First-principles data

gas-phase ligand exchange between CuI and Si2H6 to form CuH and SiH3SiH2I
functional: r2SCAN-D4//ωB97X-D3(BJ)
remark: not checked against measurements
enthalpy change of the reaction at 298 K: 74.6 kJ mol⁻¹

gas-phase dissociation LaCl2(OMe)⁻ → LaCl2⁻ + OCH3
functional: ωB97M-V//ωB97X-D3(BJ)
remark: not checked against measurements
energy change on dissociation at 0 K: 4.67 eV

carbon-bridged OSG (SiCOH) with bridging CH2:O = 1:3 (model Si32C16O48H32), reaction Si-O + HF → Si-F + H-O of one molecule with one Si-O bond, in the cleavage product of one 1.63 Å bond selected for a low saddle-point energy, between the attacked Si (bonded to 3 O, 1 C) and the leaving O (bonded to 2 Si, bond angle 138°)
functional: r2SCAN+rVV10
remark: the glass is a bond-switching model
Bader atomic charge Q of the attacked silicon centre: 3.15 e
net Bader charge on the departing O: -1.48 e
Bader charge on the F atom of the molecule: -0.85 e
net Bader charge on the transferring H: 0.66 e

Sb–Ba pair (neutral atoms, isolated), lowest state found, referenced to the free atoms
functional: scalar-relativistic Hartree-Fock
remark: not checked against measurements
interaction potential at an internuclear distance of 1.4 Å: 78.73 eV
interaction potential at an internuclear distance of 1.5 Å: 56.28 eV
interaction potential at an internuclear distance of 1.6 Å: 40.14 eV
interaction potential at an internuclear distance of 1.8 Å: 20.48 eV
interaction potential at an internuclear distance of 2 Å: 10.59 eV
interaction potential at an internuclear distance of 2.2 Å: 5.327 eV

4H-carborundum, O-H pair (O_{C}–H_{i}), 4H polytype, charge 0, spin 1/2, on the quasi-cubic site of C, about C1 symmetry, nucleus: Si with 1 H at 1.74 Å and 3 C at 1.86 to 1.89 Å, with the most spin
functional: DD-PBE0 on HSE06 geometries
remark: this charge is never the stable one; the isotropic part lacks core polarization
Fermi-contact hyperfine coupling a for silicon-29: -402 MHz
²⁹Si dipolar hyperfine coupling T (A∥ = a_iso + 2T): -45.9 MHz

clean (110) surface of RuAl, Br atom (bonded to H, and to Ru of the surface) of intact adsorbed HBr, adsorption density 1.00 nm⁻²
functional: RPBE ΔSCF on r2SCAN+rVV10 geometries
remark: not checked against measurements; at best metastable, as a reacted form is lower
Br 3d5/2 core-electron binding energy shift (ΔCEBE) relative to Br bound to H in an isolated HBr molecule once the adsorbate-free substrate's work function is added: -2.07 eV

gas-phase dissociation RuMe(CO) → Ru(CO) + CH3
functional: B2GP-PLYP-D3(BJ)//ωB97X-D3(BJ)
remark: not checked against measurements
bond dissociation energy at 0 K: 2.32 eV

unsupported 6-cation-layer HfO2 (100) slab cleaved from the antipolar Pbca phase, H2O adsorbed on both surfaces at 3 per 26 Å² each, indexed to lattice parameters 10.0, 5.2 and 5.0 Å
functional: one-shot HSE06 on r2SCAN+rVV10 orbitals and geometries
remark: not checked against measurements; some molecules are loosely bound and turn easily; sensitive to the arrangement of H; the k-mesh can miss a band edge
electron affinity measured from the bulk E_C to the mean of the two surface vacuum levels: 2.48 eV

amorphous InGaZnO4 of low density (5.53 g/cm³), O atom (bonded to 3 Ga; 3.96 Å from the defect) at interstitial H (charge -1; as a hydroxyl; nearest metals Zn at 2.4 Å, Zn at 2.6 Å, In at 2.8 Å, Zn at 3.2 Å and In at 3.3 Å)
functional: HSE06 on r2SCAN geometries
remark: such values missed their lab check; a learned potential made the glass; metals trap two of the electrons, and in HSE06 such forms are almost never as stable as charge +1
¹⁷O QCC (C_Q): 5.55 MHz

gas-phase dissociation BiPh⁺ → Bi + Ph⁺
functional: ωB97M-V//ωB97X-D3(BJ)
remark: not checked against measurements
energy change on dissociation at 0 K: 3.14 eV

wurtzite gallium mononitride [P6_3mc], substitutional Mn on the Ga site, charge 0, spin 2, about C3v symmetry, nucleus: Mn with 4 N at 1.91 to 2.01 Å, part of the defect and with the most spin
functional: HSE06
remark: transition-metal guests' couplings missed their lab check; the orbital term is left out, and may be large
lowest-magnitude ⁵⁵Mn principal HFCC A_ii: -69.1 MHz
principal value of A(⁵⁵Mn) with the second-largest magnitude: -69.1 MHz
⁵⁵Mn hyperfine matrix eigenvalue with the largest absolute value: -162 MHz
core-polarization contribution to the ⁵⁵Mn isotropic hyperfine constant: -235 MHz

(100)-oriented β-ZrF4 surface, reaction Zr* + 4 F* + 2 H2(g) → Zr vacancy + ZrH2F2(g) + 2 HF(g) at a top Zr atom (originally bonded to 6 F), simulation cell with a 1.54 nm² cross-section parallel to the surface
functional: HSE06-D3(BJ)//r2SCAN+rVV10
remark: r2SCAN+rVV10 missed its lab check on which materials etch
ΔE_overall per atom removed: 7.35 eV

Ru (elemental ruthenium) [P6_3/mmc], interstitial carbon atom at an I₁-type stacking fault on (0001)
functional: r2SCAN
remark: not checked against measurements
E_seg at the most favorable fault site, negative for attraction to the fault: -0.901 eV

gaseous C6H5Br, name: bromobenzene
functional: PBE0-D3(BJ)//ωB97X-D3(BJ)
ionization energy without geometry relaxation: 8.89 eV
adiabatic ionisation energy: 8.73 eV

one Pt atom on free-standing monolayer GaS with one S vacancy in the upper face
functional: HSE06+rVV10 on r2SCAN+rVV10 geometries
remark: not checked against measurements; the path crosses beside the opening; a trap on the path costs more to leave
activation energy for passing through the sheet from above, starting from the landing site: 3.65 eV
penetration barrier from below, relative to the landing site: 0.79 eV

aqueous cleavage of the Si-O bond of Si(OSi(OH)3)(OH)2-OSi(OH)3 (a cluster model of SiO2) by HF with H3O⁺, associative mechanism, 3 additional explicit waters, preformed etchant complex at 1 mol/L
functional: LC-ωPBE-D3(BJ)/SMD//B3LYP-D4
remark: this method missed its lab check; in ωB97M-V/SMD it lies below a neighboring minimum, so is no barrier from that side
ΔG(separated reactants → TS2) at 25 °C (H transfer): 41.4 kJ mol⁻¹
Gibbs free energy of TS3 (H transfer) relative to the separated reactants at 25 °C: 39.3 kJ mol⁻¹